Simulation summary

tetragonal MnSe4Sn4Te (I4/m) / HSE06 (remark: doubtful: it includes the strain energy of another functional's geometry) / energy of mixing from MnSn4Te5 and MnSn4Se5 in the I4 structure 10.14 meV/atom